Calculated properties

O interstitial defect near the Al<sub>2</sub>O<sub>3</sub>–Al<sub>0.25</sub>Ga<sub>0.75</sub>N(0001) interface, 5.9 Å into the Al0.25Ga0.75N from interface 1, the Ga face, (0001), of Al0.25Ga0.75N against Al2O3, bonded to 1 Al + 3 Ga at charge +2, bonded to 1 Al + 2 Ga at charge -2 / r2SCAN (remark: one site in one model; a metastable level in HSE06; its depth differs with its charge; the same calculation in HSE06 missed its lab check) / -1/-2 trap level above the Al<sub>0.25</sub>Ga<sub>0.75</sub>N valence band edge: 1.97 eV
O_i near the SiO<sub>2</sub>/Al<sub>0.25</sub>Ga<sub>0.75</sub>N interface, both polar faces of Al<sub>0.25</sub>Ga<sub>0.75</sub>N, 0.3 Å into the amorphous SiO2 from interface 2, the N face, (000-1), of Al0.25Ga0.75N against SiO2, bonded to 1 Ga + 1 O + 1 Si at charge +2, bonded to 1 Ga + 1 Si at charge -2 / r2SCAN (remark: one site in one model; a metastable level in HSE06; not converged with the cell's size; an unsure charge correction; its depth differs with its charge; the same calculation in HSE06 missed its lab check) / -1/-2 trap level above the Al<sub>0.25</sub>Ga<sub>0.75</sub>N valence band edge: 0.41 eV